Calculated properties

[HSE06] Se1 Sn1 Te1 Zn1 [Pm]: bulk modulus B = 18 GPa
[MACE-MPA-0 (machine-learned potential)] Al4 Nb4 V1 W3 [P2/m]: bulk modulus B = 174 GPa
[MACE-MPA-0 (machine-learned potential)] As2 Co2 Zr1 [I4/mmm]: bulk modulus B = 138 GPa
[HSE06] As2 Bi1 Y3 [P-3m1]: bulk modulus B = 73 GPa
[PET-OMat-S (machine-learned potential)] Hf1 O8 Sr1 V2 [C2/m]: bulk modulus B = 55 GPa
[MACE-MPA-0+D3(BJ) (machine-learned potential)] K3AlGa2Sb3H3 [Cm]: bulk modulus B = 27 GPa
[EAM (force field)] Ta4Au [I4/m] (remark: doubtful: it relaxed to a cell whose proportions differ from the given one's by over 8%): bulk modulus B = 166 GPa
[MACE-MPA-0 (machine-learned potential)] Cs3 Li3 Sb2 [R-3m]: bulk modulus B = 14 GPa
[rVV10] SnSi2P3 [P1]: bulk modulus B = 39 GPa
[PET-OMat-S (machine-learned potential)] Cu1 Ru7 [Fm-3m]: bulk modulus B = 270 GPa
[PBEsol] B2 Ga2 In1 P5 [Cm]: bulk modulus B = 98 GPa
[PBEsol] In2 N7 Sc4 Y1 [R3m]: bulk modulus B = 196 GPa
[PET-MAD-S 1.6+D3(BJ) (machine-learned potential)] Cs2 F6 Ga1 Rb1 [C2/m]: bulk modulus B = 41 GPa
[PBEsol] Cd4 Hg1 Se1 Te4 [R3m]: bulk modulus B = 43 GPa
[r²SCAN] Fe1 In4 Ru3 Sc4 [Imm2]: bulk modulus B = 120 GPa
[PBEsol] Ag2Pt3Zn [P4/mmm]: bulk modulus B = 194 GPa
[r²SCAN] Al1 Nb1 O4 [I41md]: bulk modulus B = 230 GPa
[MACE-MPA-0 (machine-learned potential)] Ge2 Mn1 Te4 [C2/m]: bulk modulus B = 33 GPa
[PET-MAD-S 1.6 (machine-learned potential)] Au1 Pd1 Y2 [Fm-3m]: bulk modulus B = 82 GPa
[MACE-MPA-0 (machine-learned potential)] Ca6 O2 Se3 [C2/m]: bulk modulus B = 44 GPa
[SevenNet-l3i5+D3(BJ) (machine-learned potential)] Ba1 Ca2 Si2 Sr1 [Pmn21]: bulk modulus B = 36 GPa
[PET-OMat-S (machine-learned potential)] Se1 Te4 Zn5 [R3m]: bulk modulus B = 45 GPa
[PBEsol] Y3AlN [Pm-3m]: bulk modulus B = 95 GPa
[PBEsol] Al1 Mg1 Zn1 [F-43m]: bulk modulus B = 60 GPa